amorphous Si$_{40}$O$_{70}$ cell representing SiOₓ at x = 1.75, reaction Si-Si + HF → Si-F + H-Si of one molecule with one Si-Si bond, at one 2.29 Å bond picked for a low transition state, with the attacked Si bonded to 3 O and 1 Si, and the leaving Si to 3 O and 1 Si at angles of 100°, 109° and 120° to the bond, at the transition state
functional: r2SCAN+rVV10
remark: the glass is a bond-switching model; other bonds change too
imaginary wavenumber with the rest of the glass held still: 787 cm-1
distance from the attacked Si to the leaving Si: 2.56 Å
distance from the attacked Si to the molecule's F: 2.22 Å
distance from the molecule's F to the transferred H: 1.27 Å
distance from the leaving Si to the transferred H: 1.74 Å

α-quartz SiO2 (P3221), Cd on Si's site, net spin 0 μB at charge 0 and 1 μB at charge -1
functional: DFT-HSE06
remark: it has rearranged away from the named sites
transition level above valence band (0/-1): 2.85 eV
transition level below conduction band (0/-1): 4.97 eV

gas-phase dissociative electron attachment e⁻ + BCl(NMe2)2 → BCl(NMe2)⁻ + NMe2
functional: ωB97M-V//ωB97X-D3(BJ)
remark: not checked against measurements
thermochemical threshold energy at 0 K: 4.18 eV

clean (0001) facet of Ru, reaction Ru(tmm)(CO)3 → C7H5O3Ru* + H* (by C-H scission; Ru(tmm)(CO)3 = tricarbonyl(trimethylenemethane)ruthenium) at a full inhibitor layer of (dimethylamino)trimethylsilane (bound by SiMe3(NMe2) → SiC5H14N* + ½ H2; 1.9 per nm²), 1.57 nm² cell
functional: optB88-vdW//r2SCAN+rVV10
remark: not checked against measurements; the inhibitors move aside, over an unknown barrier; the top may be a constrained point on the way into the layer
transition-state energy (relative to the separated reactants): 0.71 eV
shift of the transition-state energy by the inhibitor (inhibited less uninhibited surface, each at its best site): 3.43 eV

gaseous Ru(CO)2(NH3), name: amminedicarbonylruthenium
functional: ωB97M-V without VV10//ωB97X-D3(BJ)
dipole moment: 7.57 D

Si2ON2 (Cmc21), Cu on Si's site, with the pure elements as reservoirs
functional: rev-vdW-DF2 with HSE06 band edges
remark: not checked against measurements
formation energy with Fermi level in mid gap: 6.47 eV
most stable charge with Fermi level in mid gap: -2 e

face-centered cubic rhodium metal, rhenium–vacancy pair, in the lowest form on its migration path
functional: RPBE
remark: a rival form or path lies close; the same calculation in PBEsol missed its lab check
relaxation volume: -4.4 Å³

cleavage of the Ge–H bond in the Ge(SiH$_{3}$)$_{3}$–H cluster model of SiGe by OH⁻ in aqueous solution, 3 further explicit waters, etchant at 1 mol/L, direct path with no adduct
functional: PBE0-D3(BJ)/SMD//B3LYP-D4
remark: this method missed its lab check; the change with temperature is unreliable; ωB97M-V's barriers for Ge and SiGe are far above those from measured etch rates
log10 of the Eyring rate per bond in s⁻¹ (80 °C, 1 mol/L of etchant): -6.1